Simulation summary

monoclinic cobalt monogermanide, (100) surface, 17.1 Å thick film / PBE / workfunction: 4.46 eV
rhombohedral Ge2 Si1 Sn1 (R3m), (11-20) surface, hydrogen-terminated film, 8.4 Å thick / PBE / nucleus-to-nucleus film thickness excluding hydrogen atoms: 6.490 Å / closest contact distance among atoms other than hydrogen: 2.419 Å
hexagonal boron nitride (BN) (P-6m2), V_{N}[0] (site 2 of 2), 48-atom supercell, N-rich conditions / LDA (remark: doubtful: it includes the strain energy of another functional's geometry) / formation enthalpy: 8.50 eV
gallium(II) sulfide (GaS), two-dimensional crystal / HSE06+D3(BJ) / valence band maximum below the vacuum level: 6.72 eV
rhombohedral Co1 Ni2 O6 Te1 (R3) / PBE / maximum local spin moment: 2.486 Bohr magnetons
alpha-titanium(III) oxide, (0001) surface, 4.6 Å thick film / PBE / average DOS within approximately ±0.2 eV of the Fermi level: 0.633 states/eV per atom
trigonal As1 Cd2 Mg1 P1 (P3m1), Cd_{i}[0], 30-atom supercell / PBEsol / largest displacement magnitude among host-lattice atoms: 0.696 Å
orthorhombic Mg2 O3 Zn1 (Immm), V_{Zn}[0], biaxial ε∥ = +1.5% in (001) ({110} in cubic indices), 30 atoms/cell, μi from the pure elements / PBE+D3(BJ) (remark: doubtful: it includes the strain energy of another functional's geometry) / formation enthalpy: 5.71 eV
monoclinic As2 Ga1 In3 P1 Sb1 (Pm) / PBEsol / volume: 27.6 Å³ per atom
CdZnSiO4 (I212121) / PBEsol / calculated largest energy gap near the Fermi level: 2.073 eV / calculated gap between the highest occupied and lowest unoccupied levels: 2.073 eV
monoclinic Co4 Ni1 Si10 (C2/m), Ge_{Si} (site 4 of 5), 1 of 30 replaced / LDA / average DOS within approximately ±0.4 eV of the Fermi level: 0.293 states/eV per atom
orthorhombic As3 In4 Sb1 (Pmm2) / PBE / volume: 31.1 Å³ per atom
Ge2 S3 Se1 Sn2, two-dimensional crystal / PBE0@PBE (remark: doubtful) / electron affinity χ: 3.54 eV
monoclinic Mo1 Re1 S4 (Cm), two-dimensional crystal, layer count 1 / PBE+D3(BJ) / workfunction: 4.52 eV
In2GaPAs2 (Imm2) / MACE-MPA-0 (machine-learned potential) / B0: 59 GPa
monoclinic tungsten trioxide (WO3) (P2_1/c), N_{O} (site 2 of 3), with 8.33% nitrogen / PBEsol (remark: doubtful) / maximum local spin moment: 0.254 Bohr magnetons